Simulation summary

| Crystal | Symmetry | System | Functional | Remark | Substitution energy [eV] |
|---|---|---|---|---|---|
| Sc4CuC2Sb | #187 | substitutional Sn on the Sb site, 1-in-4 replacement | DFT-PBEsol | doubtful: this method may have relaxed the cell to another structure than the given one | 0.18 |